r²SCAN gives an O atom (bonded to 3 In; to 4 In without the defect; 3.30 Å from the defect) at an O vacancy holding one H (charge +1; as H on metal; the missing O was bonded to 2 In, 1 Ga and 1 Zn; nearest metals Ga at 1.7 Å, In at 2.2 Å, In at 2.3 Å, Zn at 2.7 Å and Ga at 3.2 Å) in amorphous In-Ga-Zn oxide (In:Ga:Zn = 3:1:1) (remark: such values missed their lab check; a learned potential made the glass; includes a lasting rearrangement of the glass) a quadrupole coupling C_Q of ¹⁷O of 4.18 MHz and a field-gradient asymmetry η of 0.36.

LAK on r2SCAN geometries predicts that an O atom (bonded to 3 Ga at 1.84 to 1.88 Å) (the higher in coupling of 2 such) in amorphous indium gallium oxide with an atomic In:Ga ratio of 1:5 (defect-free, melt-quenched sample 6) (remark: such values missed their lab check; a learned potential made the glass) has a quadrupole coupling C_Q of ¹⁷O of 5.83 MHz.

HSE06 on r2SCAN geometries predicts that an O atom (bonded to 1 Ga and 2 Zn; 2.58 Å from the defect) at an O vacancy holding two H (charge 0; as two H on metals; the missing O was bonded to 3 Ga; nearest metals Ga at 1.8 Å, Ga at 2.1 Å, Ga at 2.2 Å, Zn at 3.4 Å and Ga at 3.5 Å) in amorphous gallium zinc oxide with an atomic Ga:Zn ratio of 2:1 (remark: such values missed their lab check; a learned potential made the glass) has a quadrupole coupling C_Q of ¹⁷O of 5.60 MHz.

LAK on r2SCAN geometries predicts that an O atom (bonded to 1 In, 1 Ga and 1 Zn at 1.88 to 2.08 Å) in non-crystalline In–Ga–Zn oxide with [In]:[Ga]:[Zn] = 1:3:2 (defect-free, melt-quenched sample 8) (remark: such values missed their lab check; a learned potential made the glass) has a quadrupole coupling C_Q of ¹⁷O of 2.78 MHz.

LAK on r2SCAN geometries gives an O atom (bonded to 1 In and 2 Ga; 2.57 Å from the defect) at an O vacancy holding one H (charge -1; as H on metal; the missing O was bonded to 3 Ga; nearest metals Ga at 1.9 Å, Ga at 2.2 Å, Ga at 2.5 Å, Ga at 2.5 Å and Ga at 2.9 Å) in amorphous In-Ga oxide (In:Ga = 1:2) (remark: such values missed their lab check; a learned potential made the glass; metals trap two of the electrons, and in HSE06 such forms are almost never as stable as charge +1; includes a lasting rearrangement of the glass) a quadrupole coupling C_Q of ¹⁷O of 4.11 MHz.

r²SCAN predicts that an O atom (bonded to 2 Ga and 2 Zn; to 1 Ga and 2 Zn without the defect; 3.30 Å from the defect) at interstitial H (charge -1; as a hydroxyl; nearest metals Zn at 2.2 Å, Zn at 2.3 Å, Ga at 2.4 Å, Ga at 2.5 Å and Zn at 2.6 Å) in amorphous gallium zinc oxide with an atomic Ga:Zn ratio of 1:1 (remark: such values missed their lab check; a learned potential made the glass; metals trap two of the electrons; includes a lasting rearrangement of the glass) has a quadrupole coupling C_Q of ¹⁷O of -1.86 MHz and a field-gradient asymmetry η of 0.36.

LAK on r2SCAN geometries gives an O atom (bonded to 1 In, 1 Ga and 1 Zn at 1.86 to 2.17 Å) in non-crystalline In–Ga–Zn oxide with [In]:[Ga]:[Zn] = 2:1:2 (defect-free, melt-quenched sample 5) (remark: such values missed their lab check; a learned potential made the glass) a quadrupole coupling C_Q of ¹⁷O of 4.06 MHz.

r2SCAN with semicore states gives an O atom (bonded to 3 In and 1 Zn at 2.04 to 2.33 Å) in non-crystalline In–Ga–Zn oxide with [In]:[Ga]:[Zn] = 2:1:3 (defect-free, melt-quenched sample 5) (remark: such values missed their lab check; a learned potential made the glass) a quadrupole coupling C_Q of ¹⁷O of -3.77 MHz.

HSE06 on r2SCAN geometries gives an O atom (bonded to 3 Ga; 3.04 Å from the defect) at an O vacancy (charge 0; the missing O was bonded to 3 Ga; nearest metals Ga at 1.4 Å, Ga at 1.7 Å, Ga at 2.3 Å, Ga at 3.0 Å and Ga at 3.6 Å) in amorphous Ga2O3 (remark: such values missed their lab check; a learned potential made the glass) a quadrupole coupling C_Q of ¹⁷O of 6.31 MHz.

HSE06 on r2SCAN geometries predicts that an O atom (bonded to 4 Zn; 2.91 Å from the defect) at an O vacancy (charge 0; the missing O was bonded to 1 Ga and 3 Zn; nearest metals Zn at 1.4 Å, Zn at 1.8 Å, Zn at 1.9 Å, Ga at 3.0 Å and Zn at 3.4 Å) in amorphous gallium zinc oxide with an atomic Ga:Zn ratio of 1:5 (remark: such values missed their lab check; a learned potential made the glass; includes a lasting rearrangement of the glass) has a quadrupole coupling C_Q of ¹⁷O of 0.75 MHz.

r²SCAN predicts that an O atom (bonded to 1 In and 2 Ga; 2.92 Å from the defect) at an O vacancy (charge +2; the missing O was bonded to 1 In, 2 Ga and 1 Zn; nearest metals In at 2.3 Å, Ga at 2.3 Å, Ga at 2.4 Å, Zn at 2.9 Å and Ga at 3.0 Å) in non-crystalline In–Ga–Zn oxide with [In]:[Ga]:[Zn] = 3:2:1 (remark: such values missed their lab check; a learned potential made the glass; the sign means little, as η is near 1) has a quadrupole coupling C_Q of ¹⁷O of -3.78 MHz and a field-gradient asymmetry η of 1.

r²SCAN gives an O atom (bonded to 1 In, 1 Ga and 1 Zn; 3.62 Å from the defect) at interstitial H (charge +1; as a hydroxyl; nearest metals Ga at 2.4 Å, Zn at 2.5 Å, In at 2.9 Å, Zn at 3.0 Å and Ga at 3.3 Å) in amorphous InGaZnO4 cooled from the melt at 3 K/ps (remark: such values missed their lab check; a learned potential made the glass) a quadrupole coupling C_Q of ¹⁷O of 5.97 MHz and a field-gradient asymmetry η of 0.35.

HSE06 on r2SCAN geometries predicts that an O atom (bonded to 2 Ga and 1 Zn; 2.58 Å from the defect) at interstitial H (charge -1; as a hydroxyl; nearest metals Ga at 2.5 Å, Zn at 2.5 Å, Ga at 2.5 Å, Ga at 2.5 Å and Ga at 2.7 Å) in amorphous In-Ga-Zn oxide (In:Ga:Zn = 1:4:1) (remark: such values missed their lab check; a learned potential made the glass; metals trap two of the electrons, and in HSE06 such forms are almost never as stable as charge +1; includes a lasting rearrangement of the glass) has a quadrupole coupling C_Q of ¹⁷O of 5.56 MHz.

HSE06 on r2SCAN geometries predicts that an O atom (neighbours Ga at 1.91 Å (which has 4 O), Zn at 1.94 Å (4 O), Zn at 1.99 Å (3 O), Zn at 2.04 Å (4 O); 2.54 Å from the defect) at interstitial H (charge -1; as H on metal; nearest metals Zn at 1.7 Å, Zn at 1.7 Å, Zn at 2.6 Å, Ga at 2.7 Å and Zn at 2.7 Å) in amorphous gallium zinc oxide with an atomic Ga:Zn ratio of 1:2 (remark: such values missed their lab check; a learned potential made the glass; usually not the lowest form at this charge) has a quadrupole coupling C_Q of ¹⁷O of 2.22 MHz and a field-gradient asymmetry η of 0.56.

r²SCAN predicts that an O atom (bonded to 2 In and 2 Ga; to 3 In and 2 Ga without the defect; 3.24 Å from the defect) at an O vacancy holding two H (charge 0; as two H on metals; the missing O was bonded to 2 In and 2 Ga; nearest metals Ga at 2.0 Å, Ga at 2.0 Å, In at 2.6 Å, In at 2.6 Å and Ga at 3.5 Å) in amorphous indium gallium oxide with an atomic In:Ga ratio of 2:1 (remark: such values missed their lab check; a learned potential made the glass; the sign means little, as η is near 1) has a quadrupole coupling C_Q of ¹⁷O of 2.60 MHz and a field-gradient asymmetry η of 0.90.

r2SCAN with semicore states gives an O atom (bonded to 2 In and 2 Zn at 1.99 to 2.30 Å) in amorphous indium zinc oxide with an atomic In:Zn ratio of 5:1 (defect-free, melt-quenched sample 7) (remark: such values missed their lab check; a learned potential made the glass) a quadrupole coupling C_Q of ¹⁷O of 3.83 MHz.

r²SCAN predicts that an O atom (bonded to 2 In and 1 Ga; 2.96 Å from the defect) at interstitial H (charge -1; as H on metal; nearest metals Zn at 1.8 Å, In at 1.8 Å, Zn at 3.2 Å, Ga at 3.4 Å and Ga at 3.7 Å) in amorphous In-Ga-Zn oxide (In:Ga:Zn = 4:1:1) (remark: such values missed their lab check; a learned potential made the glass; usually not the lowest form at this charge; includes a lasting rearrangement of the glass) has a quadrupole coupling C_Q of ¹⁷O of 5.94 MHz and a field-gradient asymmetry η of 0.30.

LAK on r2SCAN geometries predicts that an O atom (bonded to 1 In, 1 Ga and 1 Zn; 2.98 Å from the defect) at interstitial H (charge -1; as H on metal; nearest metals Zn at 1.7 Å, In at 2.0 Å, In at 2.8 Å, Zn at 3.1 Å and Ga at 3.4 Å) in non-crystalline In–Ga–Zn oxide with [In]:[Ga]:[Zn] = 1:1:2 (remark: such values missed their lab check; a learned potential made the glass; usually not the lowest form at this charge) has a quadrupole coupling C_Q of ¹⁷O of 4.97 MHz.

r2SCAN with semicore states predicts that an O atom (bonded to 4 In at 2.13 to 2.27 Å) in a-In2O3 (defect-free, melt-quenched sample 7) (remark: such values missed their lab check; a learned potential made the glass) has a quadrupole coupling C_Q of ¹⁷O of 1.71 MHz.

r2SCAN with semicore states predicts that an O atom (bonded to 1 In and 3 Zn at 1.92 to 2.13 Å) in amorphous indium zinc oxide with an atomic In:Zn ratio of 1:2 (defect-free, melt-quenched sample 7) (remark: such values missed their lab check; a learned potential made the glass) has a quadrupole coupling C_Q of ¹⁷O of -1.15 MHz.

HSE06 on r2SCAN geometries predicts that an O atom (bonded to 3 Ga; 3.33 Å from the defect) at interstitial H (charge -1; as a hydroxyl; nearest metals Ga at 2.5 Å, Zn at 2.6 Å, Ga at 2.7 Å, Zn at 2.8 Å and Ga at 3.0 Å) in amorphous Ga-Zn oxide (Ga:Zn = 5:1) (remark: such values missed their lab check; a learned potential made the glass; metals trap two of the electrons) has a quadrupole coupling C_Q of ¹⁷O of 4.71 MHz.

LAK on r2SCAN geometries predicts that an O atom (bonded to 2 In and 1 Ga; 3.16 Å from the defect) at an O vacancy (charge +2; the missing O was bonded to 4 In; nearest metals In at 2.1 Å, In at 2.2 Å, In at 2.2 Å, In at 2.2 Å and Ga at 3.4 Å) in amorphous In-Ga oxide (In:Ga = 1:1) (remark: such values missed their lab check; a learned potential made the glass) has a quadrupole coupling C_Q of ¹⁷O of 5.06 MHz.

LAK on r2SCAN geometries gives an O atom (bonded to 1 In, 1 Ga and 1 Zn; 3.23 Å from the defect) at interstitial H (charge -1; as a hydroxyl; nearest metals In at 2.4 Å, Ga at 2.5 Å, In at 2.8 Å, In at 2.8 Å and In at 3.2 Å) in non-crystalline In–Ga–Zn oxide with [In]:[Ga]:[Zn] = 2:1:1 (remark: such values missed their lab check; a learned potential made the glass; it may ionize in a larger cell; metals trap two of the electrons, and in HSE06 such forms are almost never as stable as charge +1; includes a lasting rearrangement of the glass) a quadrupole coupling C_Q of ¹⁷O of -4.96 MHz.

LAK on r2SCAN geometries predicts that an O atom (bonded to 1 In, 1 Ga and 1 Zn; to 1 In, 1 Ga and 2 Zn without the defect; 3.20 Å from the defect) at interstitial H (charge -1; as a hydroxyl; nearest metals Zn at 2.3 Å, Zn at 2.5 Å, Zn at 2.5 Å, Zn at 2.6 Å and Ga at 2.9 Å) in non-crystalline In–Ga–Zn oxide with [In]:[Ga]:[Zn] = 1:1:4 (remark: such values missed their lab check; a learned potential made the glass; it may ionize in a larger cell; metals trap two of the electrons, and in HSE06 such forms are almost never as stable as charge +1; includes a lasting rearrangement of the glass) has a quadrupole coupling C_Q of ¹⁷O of 4.36 MHz.